compound & symmetry & theory & remark & energy relative to the rocksalt structure [meV/atom] \\
\hline
rubidium chloride & R3m & WC & doubtful: it includes the strain energy of another functional's geometry & 23.02 \\
baria & F-43m & BLYP & - & 61.88 \\